First-principles data

| Crystal | System | Method | out-of-plane strain ε⊥ for the (110) orientation [%] |
|---|---|---|---|
| L10 manganese aluminum | under biaxial strain of -0.8% in the (110) plane | DFT (r2SCAN) | 0.606 |